We ran r2SCAN+rVV10 on the (110) surface plane of tetragonal TiZr3Sr4O12 in I4mm and found that its surface energy is 1.4 J m-2.
We ran r2SCAN meta-GGA on SnNb2O6 in C2/c and found that its bulk modulus K is 112 GPa.
We ran r2SCAN meta-GGA on Ba2ZnS3 in Pnma and found that its calculated density is 4.49 g cm⁻³, its energy relative to competing phases is -15 meV/atom and its crystal binding energy relative to isolated atoms is 4.35 eV atom⁻¹. Measurements on it find a density of 4.52 g/cm³ (orthorhombic, calculated from lattice parameters).
When monoclinic Zr3PbO7 in P21/m is calculated with HSE06 hybrid DFT, the calculated band gap is 4.2 eV.
When monoclinic KN3O4 (KDN) in P21/c is calculated with r2SCAN meta-GGA, the bulk modulus K is 19 GPa.
We ran r2SCAN+rVV10 on dimorphite (tetraarsenic trisulfide) and found that its calculated band gap is 2.2 eV.
We ran r2SCAN meta-GGA on the (112) surface plane of tetragonal NbTa7 in I4/mmm and found that its work function φ is 4.1 eV.
We ran the study of a defect in DD-RSH-CAM (with r2SCAN's lattice and size correction) on the point defect Ba_O in Ruddlesden-Popper ZrBa2O4 and found that its DD-RSH-CAM donor transition level below the conduction band minimum is 0.43 eV, its defect acceptor level above the VBM (DD-RSH-CAM) is 5.69 eV and its depth of the deepest CTL from the closest band edge (DD-RSH-CAM functional) is 2.26 eV.